r²SCAN gives trigonal Ge$_{2}$Sr (P$\bar{3}$m1) an ε$_{2}$ at 3 eV excluding the intraband (Drude) term of 20 and an ε$_{2}$ at 5 eV excluding the intraband (Drude) term of 8.4.
r²SCAN predicts that NiRu2B2 (P4/mbm) has an ε$_{2}$ at 0.5 eV excluding the intraband (Drude) term of 72, an ε$_{2}$ at 0.75 eV excluding the intraband (Drude) term of 62, an ε$_{2}$ at 1 eV excluding the intraband (Drude) term of 50, an ε$_{2}$ at 1.25 eV excluding the intraband (Drude) term of 54, an ε$_{2}$ at 1.5 eV excluding the intraband (Drude) term of 52 and an ε$_{2}$ at 2 eV excluding the intraband (Drude) term of 34.
r²SCAN gives cubic Co$_{3}$Ge$_{7}$ (Im$\bar{3}$m) an ε$_{2}$ at 0.5 eV excluding the intraband (Drude) term of 30, an ε$_{2}$ at 0.75 eV excluding the intraband (Drude) term of 30, an ε$_{2}$ at 1 eV excluding the intraband (Drude) term of 51, an ε$_{2}$ at 1.25 eV excluding the intraband (Drude) term of 34, an ε$_{2}$ at 1.5 eV excluding the intraband (Drude) term of 26 and an ε$_{2}$ at 2 eV excluding the intraband (Drude) term of 32.
r²SCAN gives tetragonal InMgNi$_{2}$ (P4/mmm) an ε$_{2}$ at 0.5 eV excluding the intraband (Drude) term of 34, an ε$_{2}$ at 0.75 eV excluding the intraband (Drude) term of 13, an ε$_{2}$ at 1 eV excluding the intraband (Drude) term of 12, an ε$_{2}$ at 1.25 eV excluding the intraband (Drude) term of 13, an ε$_{2}$ at 1.5 eV excluding the intraband (Drude) term of 13 and an ε$_{2}$ at 2 eV excluding the intraband (Drude) term of 9.5.
r²SCAN gives tetragonal Ag$_{6}$MgSn (P4/mmm) an ε$_{2}$ at 0.5 eV excluding the intraband (Drude) term of 69, an ε$_{2}$ at 0.75 eV excluding the intraband (Drude) term of 37, an ε$_{2}$ at 1 eV excluding the intraband (Drude) term of 26, an ε$_{2}$ at 1.25 eV excluding the intraband (Drude) term of 31, an ε$_{2}$ at 1.5 eV excluding the intraband (Drude) term of 23 and an ε$_{2}$ at 2 eV excluding the intraband (Drude) term of 11.
r²SCAN gives Ag4InAl2 (P3m1) an ε$_{2}$ at 0.5 eV excluding the intraband (Drude) term of 149, an ε$_{2}$ at 0.75 eV excluding the intraband (Drude) term of 67, an ε$_{2}$ at 1 eV excluding the intraband (Drude) term of 51, an ε$_{2}$ at 1.25 eV excluding the intraband (Drude) term of 36, an ε$_{2}$ at 1.5 eV excluding the intraband (Drude) term of 28 and an ε$_{2}$ at 2 eV excluding the intraband (Drude) term of 25.
r²SCAN predicts that HfTi2NbC4 (P2/m) has an ε$_{2}$ at 0.5 eV excluding the intraband (Drude) term of 11, an ε$_{2}$ at 0.75 eV excluding the intraband (Drude) term of 7.5, an ε$_{2}$ at 1 eV excluding the intraband (Drude) term of 7.3, an ε$_{2}$ at 1.25 eV excluding the intraband (Drude) term of 7.6, an ε$_{2}$ at 1.5 eV excluding the intraband (Drude) term of 7.9 and an ε$_{2}$ at 2 eV excluding the intraband (Drude) term of 13.
r²SCAN predicts that tetragonal AgPd$_{3}$Zn$_{12}$ (P4/mmm) has an ε$_{2}$ at 3 eV excluding the intraband (Drude) term of 8.4 and an ε$_{2}$ at 5 eV excluding the intraband (Drude) term of 5.9.